{"formula": "Sc2RhPd intermetallic", "sg": "P4/mmm", "case": "(110) surface, 9.0 Å thick film", "xc": "vdW-DF-cx", "remark": "doubtful: it includes the strain energy of another functional's geometry", "E_surf [J m⁻²]": 1.7}
{"formula": "Hf2Ti3Nb3C4 (hafnium titanium niobium carbide)", "sg": "P3m1", "case": "P replacing C (P_C) (site 3 of 4), 1-in-16 replacement", "xc": "r2SCAN+rVV10+SOC", "DOS near E_F (about ±0.4 eV) [states/eV per atom]": 0.627}
{"formula": "Ni12ZnGe3 (nickel zinc germanide)", "sg": "Im-3m", "xc": "MACE-MPA-0 (machine-learned potential)", "modulus of rigidity (Hill average) [GPa]": 76.67, "isotropic Young's modulus in the Voigt–Reuss–Hill (VRH) scheme [GPa]": 201.2, "maximum zone-centre vibrational frequency of the computational cell [1/cm]": 253.7, "formation energy referenced to the Pm-3m phases of Ni3Ge and Ni3Zn [meV atom⁻¹]": -10.38, "Poisson's ratio (Voigt–Reuss–Hill average)": 0.312, "polycrystalline longitudinal sound velocity [km s⁻¹]": 5.588}
{"formula": "Zr2NiGe2 (zirconium nickel germanide)", "sg": "C2/m", "case": "Fe replacing Ni (Fe_Ni), 1-in-6 replacement", "xc": "HSE06 hybrid DFT", "DOS near E_F (about ±0.4 eV) [states/eV per atom]": 0.355}
{"formula": "VNi", "sg": "P4/nmm", "case": "(001) surface, 10.8 Å film", "xc": "DFT (PBEsol)", "DOS near E_F (about ±0.2 eV) [states/eV per atom]": 1.096, "spin polarization P close to the Fermi level [%]": 18.41, "largest local spin magnetic moment μ_spin [μ_B]": 1.186}
{"formula": "LiCrSe2 (lithium chromium selenide)", "case": "(11-20) film, ~7 Å thick ({110} of the parent cubic lattice), outermost Li replaced by Na", "xc": "EV93", "E_vac − E_F [eV]": 3.6}
{"formula": "MgIn2VO6 (magnesium indium vanadium oxide)", "sg": "R3", "case": "neutral vanadium-on-Mg antisite, 40-atom simulation cell", "xc": "r2SCAN meta-GGA", "remark": "doubtful: the run may have ended in a false, metastable or unconverged electronic or spin state", "DOS near E_F (about ±0.4 eV) [states/eV per atom]": 0.218, "spin polarization P close to the Fermi level [%]": 100}
{"formula": "Hf2ZrTiN4 (hafnium zirconium titanium nitride)", "sg": "C2/m", "case": "(010) surface, 6.3 Å thick film", "xc": "r2SCAN meta-GGA", "⟨d_NN⟩ [Å]": 2.076, "geometric slab thickness excluding atomic radii [Å]": 4.950, "shortest interatomic distance [Å]": 2.000}
{"formula": "WReS2Se2", "sg": "Cm", "case": "sheet, 1L", "xc": "r2SCAN+rVV10", "optical absorption of the free-standing film at λ = 589 nm [%]": 4.644, "optical absorption of the free-standing film at λ = 193 nm [%]": 14.97}
{"formula": "Cs2HfF4Cl2", "sg": "C2/m", "case": "neutral missing F atom (v_F), 36-atom simulation cell", "xc": "HSE06 hybrid DFT", "theoretical maximum gap around the Fermi energy [eV]": 4.847, "theoretical E_gap (HOMO-LUMO) [eV]": 1.624, "total spin magnetic moment of the cell [μ_B]": 1}
{"formula": "Ti2Pt9Zn intermetallic", "sg": "P4/mmm", "case": "Ir replacing Pt (Ir_Pt) (site 4 of 4), 1-in-18 replacement", "xc": "HSE12s", "DOS near E_F (about ±0.4 eV) [states/eV per atom]": 0.411}
{"formula": "AgSbSeS2", "sg": "Cm", "xc": "HSE06 hybrid DFT", "theoretical band gap [eV]": 0.0}
{"formula": "ordered Mg0.5Zn0.5O", "sg": "P6_3mc", "case": "neutral missing Zn atom (v_Zn), pure-element reservoirs, 32-atom supercell", "xc": "MS1", "remark": "doubtful: it includes the strain energy of another functional's geometry", "energy of formation [eV]": 5.4}
{"formula": "clinopyroxene MgGeO3", "case": "Mo replacing Mg (Mo_Mg) (site 2 of 2), 8.33% Mo-doped", "xc": "PBEsol+DMFT", "largest paramagnetic-state d-shell local moment at long times [μ_B]": 2.828, "largest instantaneous d-electron local moment [μ_B]": 2.962}
{"formula": "In3AlP2As2", "sg": "P3m1", "case": "neutral Al interstitial, 32-atom cell, from the pure elements", "xc": "SCAN+rVV10", "remark": "doubtful: it includes the strain energy of another functional's geometry", "energy of formation [eV]": 2.3}
{"formula": "IrZnIn2", "sg": "P63/mmc", "case": "(0001) surface, 8.6 Å film", "xc": "optB88-vdW", "DOS near E_F (about ±0.2 eV) [states/eV per atom]": 0.479}
{"formula": "Mg2SnGeN4", "sg": "Pmn21", "case": "Pb substituting for Sn, 1 in 4", "xc": "r2SCANh", "theoretical maximum gap around the Fermi energy [eV]": 2.368, "theoretical E_gap (HOMO-LUMO) [eV]": 2.368}
{"formula": "ordered LaGa0.8Al0.2", "sg": "P4/mmm", "case": "neutral missing Ga atom (v_Ga) (site 1 of 2), pure-element reservoirs, 40-atom supercell", "xc": "vdW-DF3-opt1", "remark": "doubtful: it includes the strain energy of another functional's geometry", "energy of formation [eV]": 1.5}
{"formula": "Ti2TaMoS8 (titanium tantalum molybdenum sulfide)", "sg": "Imm2", "case": "neutral missing S atom (v_S) (site 1 of 4), 24-atom simulation cell", "xc": "r2SCAN+D3(BJ)", "DOS near E_F (about ±0.4 eV) [states/eV per atom]": 0.449}
{"formula": "GdRuO4 (gadolinium ruthenium oxide)", "sg": "P2_1/c", "case": "(001) surface, 10.8 Å thick film", "xc": "r2SCAN meta-GGA", "remark": "not the ground state; doubtful: it includes the strain energy of another functional's geometry", "E_surf [J m⁻²]": 1.0}
{"formula": "BaMnZnF6 (barium manganese zinc fluoride)", "sg": "P312", "case": "neutral Xe interstitial (Xe_i), 27-atom simulation cell", "xc": "DFT (PBEsol)", "total spin magnetic moment of the cell [μ_B]": 15, "largest local spin magnetic moment μ_spin [μ_B]": 4.421}
{"formula": "CaLaCo4 intermetallic", "sg": "F-43m", "xc": "r2SCAN+rVV10", "DOS near E_F (about ±0.4 eV) [states/eV per atom]": 0.994, "spin polarization P close to the Fermi level [%]": -68.81, "largest local spin magnetic moment μ_spin [μ_B]": 1.557}
{"formula": "MoPt3", "sg": "I4/mmm", "case": "neutral Pt vacancy (site 2 of 2), 36-atom cell", "xc": "r2SCAN meta-GGA", "avg. 1NN radial relaxation around the defect (+ outward, − inward) [Å]": -0.058, "largest displacement of a host atom [Å]": 0.089}
{"formula": "HfCuSi2", "sg": "P4/nmm", "xc": "r2SCAN+SOC", "DOS near E_F (about ±0.2 eV) [states/eV per atom]": 0.373}
{"formula": "SrAu6Si", "sg": "R-3m", "case": "(10-10) surface, 9.7 Å film", "xc": "HSE06 hybrid DFT", "theoretical band gap [eV]": 0.0}
{"formula": "Cu2SiSeTe2", "sg": "Cmc2_1", "case": "(010) surface, 3.5 Å thick film", "xc": "WC", "electron affinity (EA) [eV]": 3.6}
{"formula": "Hf4ZrCN4", "sg": "I4mm", "case": "S substituting for N (site 1 of 4), 1 in 20", "xc": "HSE06 hybrid DFT", "DOS near E_F (about ±0.4 eV) [states/eV per atom]": 0.225}
{"formula": "MnNi5 intermetallic", "sg": "P-62m", "case": "(10-10) surface, 14.8 Å thick film", "xc": "HSE06 hybrid DFT", "net magnetization [μB per atom]": 1.3}
{"formula": "La2Ni3Si2 (lanthanum nickel silicide)", "sg": "C2/m", "case": "(001) surface, 11.9 Å thick film", "xc": "HSE12", "DOS near E_F (about ±0.2 eV) [states/eV per atom]": 0.425}
{"formula": "RhAg7 intermetallic", "sg": "Fm-3m", "case": "Zn replacing Ag (Zn_Ag) (next to 12 Ag), 3.57% Zn-doped", "xc": "r2SCAN+SOC", "DOS near E_F (about ±0.4 eV) [states/eV per atom]": 0.393}
{"formula": "Y3Pd2 intermetallic", "sg": "P4/mbm", "xc": "MEAM (force field)", "B_0 [GPa]": 95}
{"formula": "KZrTe2", "case": "(11-20) film, about 8 Å thick (on the ordered crystal's own axes), with Cs for the outermost K", "xc": "HSE06 hybrid DFT", "theoretical band gap [eV]": 0.0}